Simulation summary

formula, symmetry, method, K0 [GPa], measured
ordered CaSn₀.₅Ge₀.₅, Amm2, r2SCAN meta-GGA, 46, -
Fe₂GeO₄, I4₁/a, r²SCAN+U, 186, Fe2GeO4 (Fd-3m): bulk modulus 196 GPa
LiRh, P6̄m2, r2SCAN meta-GGA, 118, -
Ca₂AlSi₃, Imm2, r2SCAN meta-GGA, 60, -
Sr₂In₃Bi₂, C2/m, r²SCAN+rVV10, 36, -
C₁₂H₂₀Si₂, C222₁, r²SCAN+rVV10, 10, -
La₂MgSn₉, P4/mmm, r2SCAN meta-GGA, 56, -
Lu4Zr3O12, P-1, r2SCAN meta-GGA, 176, -